Simulation summary

SevenNet-l3i5 (machine-learned potential) predicts that a neutral Nb vacancy in AlNbN2 (R-3m) (28-atom cell, from the pure elements) has a formation energy E$_{f}$ of 0.84 eV.
PET-OMAD-S (machine-learned potential) predicts that a neutral Hg-on-S antisite in wurtzite HgS (P63mc) (36-atom cell, S-rich) has a formation energy E$_{f}$ of 1.81 eV.
LDA gives a neutral interstitial hydrogen atom ($\mathrm{H_{i}}$) in Mg$_{2}$ZnO$_{3}$ (No. 164) (under +3% of biaxial strain in the (0001) plane ({111} on the underlying cubic axes), 24-atom cell, from the pure elements) (remark: doubtful: it includes the strain energy of another functional's geometry) a formation energy E$_{f}$ of 2.15 eV.
PBEsol predicts that a neutral Al vacancy (site 2 of 2) in ScAl2InO6 (R3) (40-atom cell, from the pure elements) has a formation energy E$_{f}$ of 12.41 eV.
PBEsol predicts that a neutral W vacancy in TaWC (P3m1) (27-atom cell, from the pure elements) has a formation energy E$_{f}$ of 3.52 eV.
PBE predicts that a neutral indium-site vacancy ($\mathrm{V_{In}}$) in ordered In$_{0.5}$Al$_{0.5}$P$_{0.5}$As$_{0.5}$ (No. 160) (28-atom cell, from the pure elements) has a formation energy E$_{f}$ of 2.67 eV.
PET-OMAD-S (machine-learned potential) predicts that neutral antisite ruthenium on the phosphorus sublattice ($\mathrm{Ru_{P}}$) in filled skutterudite LaRu$_{4}$P$_{12}$ (34-atom cell, from the pure elements) has a formation energy E$_{f}$ of 2.83 eV.
LDA predicts that a neutral aluminum-site vacancy ($\mathrm{V_{Al}}$) in In$_{2}$AlAs$_{2}$Sb (No. 44) (30-atom cell, from the pure elements) (remark: doubtful: it includes the strain energy of another functional's geometry) has a formation energy E$_{f}$ of 3.32 eV.
PET-OMat-S+D3(BJ) (machine-learned potential) gives a neutral Hf vacancy in Zn2HfSnO6 (R3) (40-atom cell, from the pure elements) a formation energy E$_{f}$ of 16.11 eV.
vdW-DF-cx predicts that a neutral silicon interstitial ($\mathrm{Si_{i}}$) in ordered Si$_{0.5}$Ge$_{0.5}$ (No. 51) (32-atom cell, Si-rich) (remark: doubtful: it includes the strain energy of another functional's geometry) has a formation energy E$_{f}$ of 3.60 eV.
PBE gives a neutral thallium-site vacancy ($\mathrm{V_{Tl}}$) in Na$_{6}$TlBi (No. 166) (32-atom cell, from the pure elements) (remark: doubtful: it includes the strain energy of another functional's geometry) a formation energy E$_{f}$ of 0.62 eV.
PBE gives a neutral silicon-site vacancy ($\mathrm{V_{Si}}$) (next to 3 C) in ordered Si$_{2.5}$Ge$_{0.5}$C$_{2}$ (No. 8) (30-atom cell, from the pure elements) a formation energy E$_{f}$ of 0.70 eV.